a (110)-oriented tetragonal AlMo₄Nb₅ surface in P4/mmm, No. 123 (9.1 Å film) was studied in r2SCAN, where its mean nearest-neighbour distance equals 2.685 Å, its vertical distance between the film's topmost and bottommost nuclei equals 7.748 Å and its shortest nearest-neighbor distance equals 2.613 Å.
Within r2SCAN, the (11-20) surface of SrLaTeSe in R3m (6.6 Å film) is found to have a mean nearest-neighbour distance of 3.070 Å, a vertical distance between the film's topmost and bottommost nuclei of 4.832 Å and a shortest nearest-neighbor distance of 2.987 Å.
Within r2SCAN, a (010)-oriented monoclinic AgLa₂F₈ surface in C2/m, No. 12 (16.9 Å film) is found to have a mean nearest-neighbour distance of 2.221 Å, a vertical distance between the film's topmost and bottommost nuclei of 16.86 Å and a shortest nearest-neighbor distance of 2.057 Å.
Within r2SCAN, a (101̄0)-oriented hexagonal Ga₃NiRu₂Zr₃ surface in P6̄2m, No. 189 (18.4 Å film) is found to have a mean nearest-neighbour distance of 2.600 Å, a vertical distance between the film's topmost and bottommost nuclei of 16.86 Å and a shortest nearest-neighbor distance of 2.470 Å.